Calculated properties

Cs3ReO5 in No. 63 | r2SCAN | high-frequency dielectric constant ε_∞ 3.13 | ε_ionic 7.10 | index of refraction 1.77 | optical anisotropy Δn 0.115 | optical reflectivity at photon energies below E_g 0.077 | electronic polarizability α_e 19.3 Å³ per formula unit